First-principles data

rhombohedral BiFeO3 (R3c); DSH; calculated band-gap energy 4.01 eV
Ca2ZnAl6 (C2/m); r2SCAN; ρ(300 K) 17.7 micro-ohm cm